Calculated properties

Q: What does r²SCAN give for Pd5PtZr2 in Pbam?
A: The interband part of Im ε(ω) at a photon energy of 0.5 eV is 8.9, the interband part of Im ε(ω) at a photon energy of 0.75 eV is 9.2, the interband part of Im ε(ω) at a photon energy of 1 eV is 12, the interband part of Im ε(ω) at a photon energy of 1.25 eV is 15, the interband part of Im ε(ω) at a photon energy of 1.5 eV is 20 and the interband part of Im ε(ω) at a photon energy of 2 eV is 44.

Task: estimate the r²SCAN result for Mg2SiSrZn in I4mm.
Answer: interband part of Im ε(ω) at a photon energy of 0.5 eV 11, interband part of Im ε(ω) at a photon energy of 0.75 eV 8.3, interband part of Im ε(ω) at a photon energy of 1 eV 11, interband part of Im ε(ω) at a photon energy of 1.25 eV 9.0, interband part of Im ε(ω) at a photon energy of 1.5 eV 16 and interband part of Im ε(ω) at a photon energy of 2 eV 26

Task: estimate the r²SCAN result for Tb4MgIr in F-43m.
Answer: interband part of Im ε(ω) at a photon energy of 3 eV 11 and interband part of Im ε(ω) at a photon energy of 5 eV 5.5

Q: What does r²SCAN give for AsRh2SiSr in I4mm?
A: The interband part of Im ε(ω) at a photon energy of 0.5 eV is 40, the interband part of Im ε(ω) at a photon energy of 0.75 eV is 27, the interband part of Im ε(ω) at a photon energy of 1 eV is 22, the interband part of Im ε(ω) at a photon energy of 1.25 eV is 16, the interband part of Im ε(ω) at a photon energy of 1.5 eV is 15 and the interband part of Im ε(ω) at a photon energy of 2 eV is 16.

Q: What does r²SCAN give for Mg6Pd2Pt in P-3m1?
A: The interband part of Im ε(ω) at a photon energy of 0.5 eV is 55, the interband part of Im ε(ω) at a photon energy of 0.75 eV is 58, the interband part of Im ε(ω) at a photon energy of 1 eV is 26, the interband part of Im ε(ω) at a photon energy of 1.25 eV is 17, the interband part of Im ε(ω) at a photon energy of 1.5 eV is 11 and the interband part of Im ε(ω) at a photon energy of 2 eV is 11.

Task: estimate the r²SCAN result for AgPdRh2Sc4 in R-3m.
Answer: interband part of Im ε(ω) at a photon energy of 3 eV 7.7 and interband part of Im ε(ω) at a photon energy of 5 eV 12

Q: What does r²SCAN give for Cr4GeInN2 in P-6m2?
A: The interband part of Im ε(ω) at a photon energy of 3 eV is 16 and the interband part of Im ε(ω) at a photon energy of 5 eV is 9.5.

Q: What does r²SCAN give for Hf3Pd2Si4 in C2/m?
A: The interband part of Im ε(ω) at a photon energy of 0.5 eV is 69, the interband part of Im ε(ω) at a photon energy of 0.75 eV is 39, the interband part of Im ε(ω) at a photon energy of 1 eV is 29, the interband part of Im ε(ω) at a photon energy of 1.25 eV is 27, the interband part of Im ε(ω) at a photon energy of 1.5 eV is 26 and the interband part of Im ε(ω) at a photon energy of 2 eV is 20.